Computed values

When orthorhombic CaGe2O5 is calculated with r2SCAN with independent particles and HSE06's gap, the Abbe number Vd is 51.3, the spread of the absorption onset energy E_onset between polarisations is 0.14 eV, the high-frequency dielectric constant ε∞ in the independent-particle approximation is 3.42, the theoretical maximum solar cell efficiency for a film 500 nm thick is 0.0 % and the α at λ = 589 nm is 0.00 per μm.
When RbAlSi3O8 (space group P-1) is calculated with HSE06, the calculated Eg (direct) is 6.88 eV.
When CsSnSe3 (space group P-1, no. 2) is calculated with r2SCAN+rVV10, the r2SCAN phonon thermal conductivity in the a direction at room temperature from Boltzmann transport theory is 1.15 W/(m·K), the r2SCAN lattice thermal conductivity κL in the b direction at room temperature from the phonon Boltzmann equation is 0.44 W/(m·K), the lattice thermal conductivity κL in the c direction at room temperature from the phonon BTE with the r2SCAN functional is 0.74 W/(m·K), the Λ50 at room temperature (phonon BTE, r2SCAN) is 14.5 nm, the Tr(κL)/3 of the isotopically pure material at room temperature (BTE, r2SCAN functional) is 0.75 W/(m·K) and the 4ph scattering rate Γ_4ph normalised by the total rate for heat-carrying modes at room temperature (BTE with r2SCAN force constants) is 14.5 %.
When ordered Mg0.5Hg0.5Te (space group I-42d, no. 122) (temperature: 300) is calculated with Boltzmann equation in the hybrid HSE06, the κl,avg (HSE06, T = 300 K) is 1.2 W/(m·K), the lowest principal lattice thermal conductivity (LTC) at room temperature from an HSE06 phonon BTE calculation is 1.20 W/(m·K), the κL,max/κL,min at room temperature (HSE06, BTE) is 1.00, the mean relative phonon linewidth at room temperature (BTE, HSE06) is 3.10 % and the κC/(κP + κC) at room temperature (phonon BTE, HSE06) is 6.00 %.
We ran strained cells' stresses (r2SCAN) on β-Ga2O3 (space group C2/m, no. 12) and found that its longitudinal elastic constant supplied to AMSET is 288 GPa.
When Fe7Ti5O18 (space group P1, no. 1) is calculated with r2SCAN+U, the wavenumber of the softest optical phonon is 114 cm^-1.
When RbErZnSe3 (space group Cmcm, no. 63) is calculated with r2SCAN, the formation energy from the elements is -1.64 eV atom⁻¹.
When brannerite-type ZnV2O6 is calculated with r2SCAN, the optical dielectric constant is 5.31, the wavenumber of the softest optical phonon is 73 cm^-1 and the highest phonon frequency at Γ with the non-analytical term correction is 987 cm^-1.
We ran r2SCAN0 on Sr3Ga4O9 (space group Cmm2, no. 35) and found that its average volume per atom is 14.3 Å^3/atom.
We ran optB86b-vdW on N2O (space group Pnma) and found that its calculated band gap is 5.89 eV.
When wolframite InTaO4 is calculated with G0W0@r2SCAN, before the exciton, the calculated G₀W₀ quasiparticle gap (excitonic effects neglected) is 5.78 eV.
When Sr3Ag4Ga4 (space group Immm, no. 71) is calculated with r2SCAN, with independent particles, the k_film(365 nm) is 1.52 and the refractive index n of the film at 365 nm is 1.31.
When CuAl3As2Se2 (space group P-4m2, no. 115) is calculated with Boltzmann equation in the hybrid HSE06, the κC/(κP + κC) at room temperature (phonon BTE, HSE06) is 0.86 %, the κL,max/κL,min at room temperature (HSE06, BTE) is 2.21, the lowest principal lattice thermal conductivity (LTC) at room temperature from an HSE06 phonon BTE calculation is 5.21 W/(m·K), the mean relative phonon linewidth at room temperature (BTE, HSE06) is 1.16 %, the average lattice thermal conductivity at room temperature from the Boltzmann transport equation (HSE06) is 9.42 W/(m·K) and the directionally averaged HSE06 κL at room temperature with 20 nm grains is 2.64 W/(m·K).
We ran r2SCAN on the Ca2LaRuO6(010) surface (space group Pc, no. 7) and found that its surface formation energy is 1.14 J/m².
When the LaPt2Si2(103) surface (space group P4/nmm, no. 129) is calculated with r2SCAN, the electron work function is 3.90 eV.
We ran r2SCAN on Li3Sc2 (space group I4/mmm) and found that its formation energy from the elements is 0.21 eV atom⁻¹.
We ran r2SCAN on the Sr4Ta25O40(100) surface (space group P2/m, no. 10) and found that its surface formation energy is 1.05 J/m².
When Sm6BiO12 (space group R-3) is calculated with r2SCAN+rVV10, the ratio of the second-largest to the largest principal plasma energy is 1, the planar-surface αs is 87 %, the T_vis (daylight, 10 nm thick film) is 93 %, the plasmonic figure of merit −ε′/ε″ at 1064 nm is 0.00, the power reflection coefficient at 1064 nm is 9 % and the difference in %R between polarizations (λ = 1064 nm) is 0 points.
We ran phonons alone in PBEsol, with the spins held in order, at 300 K on hexagonal Fe3Sn and found that its electronic mean free path ℓ (300 K, phonon scattering only) is 7.7 nm and its phonon-limited electrical resistivity at room temperature is 21.08 micro-ohm cm.
As measured, CdS (greenockite, P63mc) has a band gap of 2.4 eV. As measured, CdS (wurtzite, zincblende) has a density of 4.82 g/cm³ (300 K). We ran HSE06 on rock salt CdS and found that its calculated Eg (direct) is 2.77 eV, its density ρ is 5.92 g cm⁻³ and its energy relative to the most stable decomposition products is 136 meV/atom.
We ran HSE06 on InSI (space group I41/a, no. 88) and found that its formation energy from the elements is -0.67 eV atom⁻¹.
When chalcopyrite BeSnAs2 (temperature: 300, mass of: Be, mass: 24.3) is calculated with Boltzmann equation in r2SCAN+rVV10, with Be's mass set to 24.3, the coherence fraction κC/(κP + κC) at room temperature from r2SCAN BTE calculations with one element's mass modified is 0.59 %, the 4-phonon to total scattering rate ratio τ_4ph⁻¹/τ_tot⁻¹ for heat-carrying modes with one element's mass rescaled (phonon BTE, r2SCAN, 300 K) is 7.9 %, the phonon MFP at 50% κL accumulation at room temperature from the r2SCAN BTE with the atomic mass of one element modified is 213.5 nm, the a-axis lattice thermal conductivity κ_lat at room temperature with mass substitution on one element (r2SCAN, phonon BTE) is 24.46 W/(m·K), the r2SCAN lattice thermal conductivity κ_lat in the b direction at room temperature from the Boltzmann transport equation with one element's mass altered is 24.46 W/(m·K) and the phonon thermal conductivity in the c direction at room temperature from the BTE with r2SCAN force constants and one element assigned a different mass is 21.33 W/(m·K).
When LiGeSbTe3 (space group P3m1, no. 156) is calculated with r2SCAN+rVV10, the average volume per atom is 27.8 Å^3/atom.
We ran r2SCAN+rVV10 on CaSb2 (space group C2/m) and found that its magnetic moment per atom is 0.00 μB per atom.